Q: What does DFT (r2SCAN) give for O$_{12}$Ra$_{4}$Ru$_{3}$Zr in R$\bar{3}$m?
A: The formation energy is -2.38 eV/atom.

Task: estimate the DFT (r2SCAN) result for Mg$_{3}$N$_{3}$Ni$_{4}$Si$_{4}$ in I4/mmm.
Answer: formation energy -0.58 eV/atom